Q: What does DFT-PBEsol give for ZnPd2Y [Pmma, No. 51]?
A: The formation energy per atom is -0.66 eV per atom.

Task: estimate the r2SCAN+rVV10 result for Pt4Y3As4 [Immm, No. 71].
Answer: formation energy per atom -1.10 eV per atom

Task: estimate the optPBE-vdW result for TiScNa2O4 [P2/m, No. 10].
Answer: formation energy per atom -2.86 eV per atom

Task: estimate the SevenNet-l3i5 (machine-learned potential) result for NiRuZrHf [P4mm, No. 99].
Answer: formation energy per atom -0.57 eV per atom

Task: estimate the rSCAN result for TiTaWCo [F-43m].
Answer: formation energy per atom -0.09 eV per atom

Q: What does r2SCAN+D3(BJ) give for Nb2Te9 [C2/c, No. 15]?
A: The formation energy per atom is -0.32 eV per atom.

Task: estimate the WC result for AuNaSe [Cmme, No. 67] (remark: doubtful: it includes the strain energy of another functional's geometry).
Answer: formation energy per atom -0.56 eV per atom

Task: estimate the DFT-PBE result for Al9VMg3Si5 [P-62m, No. 189].
Answer: formation energy per atom -0.01 eV per atom

Q: What does DFT-r2SCAN give for GaY3Se2 [C2/m, No. 12]?
A: The formation energy per atom is -1.65 eV per atom.

Task: estimate the r2SCAN+rVV10 result for PtMo2VSe8 [P2/m, No. 10].
Answer: formation energy per atom -0.51 eV per atom

Task: estimate the DFT-PBEsol result for Y4Sb3Bi [Cmmm].
Answer: formation energy per atom -1.15 eV per atom

Task: estimate the r2SCAN+rVV10 result for PbAgLa2 [Fm-3m, No. 225].
Answer: formation energy per atom -0.53 eV per atom

Task: estimate the DFT-PBEsol result for MnAgKCl6 [P312, No. 149].
Answer: formation energy per atom -1.06 eV per atom

Q: What does DFT-PBEsol give for Au3AgNi8 [P-6m2, No. 187]?
A: The formation energy per atom is 0.26 eV per atom.

Task: estimate the WC result for AlZnCo2Ir2Ti2 [P-4m2, No. 115] (remark: doubtful: it includes the strain energy of another functional's geometry).
Answer: formation energy per atom -0.67 eV per atom

Task: estimate the DFT-PBEsol result for Al2Co2Ti [R3m, No. 160].
Answer: formation energy per atom -0.18 eV per atom